First-principles data

crystal & symmetry & functional & result \\
\hline
intermetallic CrAl$_3$ & No. 139 & DFT-r2SCAN & nearest neighbours (Al–Al) 2.70 Å; nearest neighbours (Cr–Al) 2.70 Å \\
ScMn4Pd15 & P4/mmm & DFT-r2SCAN & mean Bader basin volume (Sc) 9.8 Å³; mean Bader basin volume (Mn) 10.9 Å³; mean Bader basin volume (Pd) 16.5 Å³ \\
BaYSi$_2$ (barium yttrium silicide) & No. 63 & DFT-r2SCAN & bulk modulus 51 GPa \\
intermetallic La$_2$ZnIn$_2$ & No. 12 & DFT-r2SCAN & nearest neighbours (Zn–In) 2.75 Å; nearest neighbours (La–In) 3.33 Å \\
SrRh3B2 & P6/mmm & DFT-r2SCAN & interband ε2 (0.5 eV) 26; interband ε2 (0.75 eV) 24; interband ε2 (1 eV) 24; interband ε2 (1.25 eV) 24; interband ε2 (1.5 eV) 19; interband ε2 (2 eV) 17 \\
Sr$_4$NiRh$_3$O$_{12}$ (strontium nickel rhodium oxide) & No. 229 & r2SCAN+U & colour CIELAB (L*) 69; colour CIELAB (a*) -10; colour CIELAB (b*) 17; colour CIELAB (C*) 20 \\
intermetallic MnNi$_{14}$Cu & No. 123 & DFT-r2SCAN & resistivity times mean free path along worst axis 9.28 ×10⁻¹⁶ Ω m²; spin polarisation of current 71 % \\
C11H21AlO6 & P-1 & r2SCAN+rVV10 & distance to the next valence band 0.24 eV \\
intermetallic Ti$_2$FeRu & No. 225 & DFT-r2SCAN & plasma frequency 3.84 eV; rms Fermi velocity 5.98 ×10⁵ m/s; resistivity times mean free path 21.1 ×10⁻¹⁶ Ω m² \\
intermetallic La$_8$NiIn$_3$ & No. 186 & DFT-r2SCAN & electrons per atom (filled shells, In 5s) 1.2; band centre from the Fermi level (filled shells, In 5s) -5.41 eV; electrons per atom (filled shells, In 5p) 2.2; band centre from the Fermi level (filled shells, In 5p) -1.40 eV \\
intermetallic FeCo$_3$Al$_2$ & No. 123 & DFT-r2SCAN & reflectance (450 nm) 56 %; reflectance (550 nm) 53 %; reflectance (633 nm) 53 %; reflectance (650 nm) 53 % \\
intermetallic Mg$_2$PtGa$_3$ & No. 194 & DFT-r2SCAN & colour CIELAB (L*) 85; colour CIELAB (a*) -1; colour CIELAB (b*) 4; colour CIELAB (C*) 4 \\
α-AgF$_2$ & No. 61 & DFT-r2SCAN & elastic constant (C11) 77.3 GPa; elastic constant (C12) 53.7 GPa; elastic constant (C13) 45.2 GPa; elastic constant (C22) 113 GPa; elastic constant (C23) 39.3 GPa; elastic constant (C33) 62.9 GPa \\
intermetallic Hf$_2$Pd$_9$Au & No. 123 & DFT-r2SCAN & states at Fermi level with spin-orbit coupling 0.32 per eV per atom \\
KPtTeO6 & P312 & DFT-r2SCAN & energy of formation -1.04 eV per atom \\
GdVOSe$_2$ & No. 12 & DFT-r2SCAN & states at the Fermi level per eV per atom of its element (Gd 5d) 0.008; states at the Fermi level per eV per atom of its element (Gd 4f) 0.004; states at the Fermi level per eV per atom of its element (V 3d) 0.17; states at the Fermi level per eV per atom of its element (O 2p) 0.013; states at the Fermi level per eV per atom of its element (Se 4p) 0.015 \\
intermetallic Ba$_2$Au$_3$InBi$_4$ & No. 115 & r2SCAN+rVV10 & mean Bader charge (Ba) 1.34 e; mean Bader charge (Au) -0.79 e; mean Bader charge (In) 0.13 e; mean Bader charge (Bi) -0.11 e \\
Tl2Fe2Cl7 & Cm & DFT-HSE06 & sizes of the largest moments within atomic spheres (Fe) 3.93 μB; sizes of the largest moments within atomic spheres (Cl) 0.15 μB \\
intermetallic Sc$_2$Rh$_5$Ga & No. 55 & DFT-r2SCAN & volume 14.8 Å³ per atom \\
intermetallic Ni$_2$IrPdAl$_4$ & No. 166 & DFT-r2SCAN & reflectance (450 nm) 36 %; reflectance (550 nm) 40 %; reflectance (633 nm) 57 %; reflectance (650 nm) 61 % \\
Cr$_2$MnFeN (chromium manganese iron nitride) & No. 123 & DFT-r2SCAN & interband ε2 (0.5 eV) 26; interband ε2 (0.75 eV) 15; interband ε2 (1 eV) 15; interband ε2 (1.25 eV) 20; interband ε2 (1.5 eV) 23; interband ε2 (2 eV) 21 \\
Sc3Ni4Al2 & C2/m & DFT-r2SCAN & states at the Fermi level per eV per atom of its element (Sc 3d) 0.66; states at the Fermi level per eV per atom of its element (Ni 3d) 0.40; states at the Fermi level per eV per atom of its element (Al 3p) 0.47 \\
intermetallic HfTcCoSn & No. 216 & DFT-HSE06 & calculated band gap 0.33 eV \\
CaCoNiB2 & I-4m2 & DFT-r2SCAN & mean Bader basin volume (Ca) 12.7 Å³; mean Bader basin volume (Co) 11.8 Å³; mean Bader basin volume (Ni) 11.9 Å³; mean Bader basin volume (B) 12.4 Å³ \\